Crystal  Space group  Theory  Remark  Mixing energy relative to TiO and ZrO in the P-62m structure [meV per atom]
trigonal ordered Zr0.5Ti0.5O  P321  WC  doubtful: it includes the strain energy of another functional's geometry  41.35